Calculated properties

According to PBE0-D3(BJ)/SMD//B3LYP-D4, the H3PO4-assisted Si-O hydrolysis step in aqueous etching of SiO2 (modeled by the Si(OH)3-OSiH3 cluster) (1 M etchant, 3 more waters treated explicitly, associative channel) (remark: this method missed its lab check; in ωB97M-V/SMD it lies below a neighboring minimum, so is no barrier from that side) has a Gibbs energy of the third transition state relative to the separated reactants (H transfer, 25 °C) of 68.9 kJ/mol and a Gibbs energy of the fourth transition state relative to the separated reactants (Si-O breaks, 25 °C) of 79.6 kJ/mol. According to r²SCAN-D4/SMD//B3LYP-D4, the aqueous cleavage of the B-N bond of B(OH)2-NHBH2 (a cluster model of boron nitride) by acid hydrolysis with H3O⁺ (1 M etchant, 3 more waters treated explicitly, associative channel) (remark: this method missed its lab check; in ωB97M-V/SMD it lies below a neighboring minimum, so is no barrier from that side; probably too high, as the hydronium must stay beside the bond) has a Gibbs energy of the third transition state relative to the separated reactants (B-N breaks and H transfer, 25 °C) of 64.8 kJ/mol. According to ωB97M-V/SMD//B3LYP-D4, HF-assisted hydrolysis of the Si–N bond in the silicon nitride cluster model SiF3-NHSiH3 in aqueous solution (1 M etchant, 3 more waters treated explicitly, associative channel) (remark: this method missed its lab check; no saddle was found, so a constrained structure stands in for it) has a Gibbs energy of the third transition state relative to the separated reactants (Si-N breaks, 25 °C) of 3.9 kJ/mol. According to LC-ωPBE-D3(BJ)/SMD//B3LYP-D4, the aqueous cleavage of the Zn-O bond of Zn(OH)(H2O)2-OGa(OH)2(H2O) (a cluster model of an oxide of In, Ga, Zn or Sn, such as IGZO or ITO) by oxalic acid (1 M etchant, 3 more waters treated explicitly, bond from the metal to the incoming group forms first) (remark: this method missed its lab check; in ωB97M-V/SMD it lies below a neighboring minimum, so is no barrier from that side; a structure keeps a stray imaginary mode; includes the metal's uptake of water; the metal may hold too few waters; forms with a further bridge, which can be much lower, were left out) has a Gibbs energy of the third transition state relative to the separated reactants (H transfer, 25 °C) of -62.1 kJ/mol.